Simulation summary

r2SCAN meta-GGA predicts that ZnGe2O5 in C2/c, #15 has an average electron effective mass of 0.28 m₀. HSE06 hybrid DFT gives MgTl2Se4 in P-42m an average electron effective mass of 0.12 m₀. r2SCAN meta-GGA gives SrPbH2O2ClBr in P3m1 (+1.6% uniaxial strain along [11-20], other dimensions held) an average electron effective mass of 0.52 m₀. mBEEF gives CsBe4As3 in P4/mmm, #123 (under uniaxial strain of -3% in the [001] direction) an average electron effective mass of 0.25 m₀. DFT (PBEsol) predicts that MgSc2SiO6 in R-3, #148 has an average electron effective mass of 1.70 m₀. SOGGA11 predicts that C6H14As4O4Te2 in P-1 has an average electron effective mass of 1.21 m₀. AK13 gives Ca3Al2S5Se in R3 an average electron effective mass of 1.02 m₀. r²SCAN+rVV10 gives LaYO2Te in I4mm, #107 ((001) biaxial strain, ε = -1.6%) an average electron effective mass of 4.30 m₀. r²SCAN+rVV10 gives SnGeO3 in P2_1/c, #14 an average electron effective mass of 0.56 m₀. r2SCAN meta-GGA gives Li2CrBr4 in C2/m, #12 an average electron effective mass of 1.68 m₀. r2SCAN meta-GGA gives MgBeZn4S6 in Cm (-2% uniaxial strain along [100]) an average electron effective mass of 0.25 m₀. SCAN gives LaTaN2O in Fmmm, #69 an average electron effective mass of 0.37 m₀.